1. BeCdGe2As4 (space group I-4, #82): DFT-r2SCAN m_h* (harmonic average over directions) 0.130 m0, G_H 41.68 GPa, Hill Young's modulus E_H 104.0 GPa, energy of mixing ΔE_mix (reference states: CdGeAs2 and BeGeAs2, both in space group I-42d) 39.18 meV atom⁻¹, Hill-averaged Poisson ratio 0.248, polycrystalline P-wave velocity 4.876 km s⁻¹
2. CrRh8 (space group I4/mmm), (110) surface, 11.3 Å film: HISS work function 4.94 eV
3. Sr2CrN3(001) (space group P-1, #2), 6.0 Å film: DFT-HSE06 electron affinity 1.43 eV
4. CoNi3Pt4 (space group P1, #1): DFT-PBEsol theoretical density 16.34 g/cm^3, mean nearest-neighbor separation 2.558 Å, unit cell dimension a 4.593 Å, unit cell dimension b 5.219 Å, c 5.220 Å, average nearest-neighbor distance around Ni (CN = 12) 2.625 Å
5. chalcopyrite CdGeAs2, P_As defect, 1 in 16: optPBE-vdW theoretical largest E_g near the Fermi energy 0.223 eV, theoretical HOMO-LUMO gap 0.223 eV; vs observed: undoped CdGeAs2 (I-42d): band gap 0.53 eV
6. A15 Nb3Ir, Al_Ir defect, 1 in 8: DFT-PBEsol DOS within ~0.4 eV of E_F 0.784 states/eV per atom
7. Sn5S8Se2 (space group C2/m, #12): DFT (LDA) (remark: doubtful) m_h* (harmonic average over directions) 0.620 m0
8. Ca3Ni2Ga3 (space group P21/m), Hf substituting for Ca (9-fold site), 1 in 12: WC (remark: doubtful: it includes the strain energy of another functional's geometry) substitution energy E_sub 0.24 eV
9. CaCuO2 (space group P4/mmm, #123), Ni_Cu defect, 1 in 8: r2SCAN+rVV10 (remark: doubtful: the cells may be in different spin or electronic states, so their differences needn't come from the stated change) DOS within ~0.4 eV of E_F 0.161 states/eV per atom
10. Fe5Co3(100) (space group I4/mmm, #139), 9.9 Å film: HISS (remark: doubtful: the cells may be in different spin or electronic states, so their differences needn't come from the stated change) DOS within ~0.2 eV of E_F 0.117 states/eV per atom, spin polarization around the Fermi energy 75.28 %
11. Ir3RhAl4 (space group I4/mmm, #139): DFT-HSE06 DOS within ~0.2 eV of E_F 0.199 states/eV per atom
12. Zr3ZnIn2 (space group P4/mmm, #123), Ag_In defect, 1 in 18: MS-PBEl (remark: doubtful: it includes the strain energy of another functional's geometry) substitution energy E_sub 0.56 eV